ZnAlGaSeTe$_{3}$ (space group P1, no. 1) by HSEsol → formation energy referenced to the P1 phases of ZnAl$_{2}$SeTe$_{3}$ and ZnGa$_{2}$SeTe$_{3}$ 0.987 meV per atom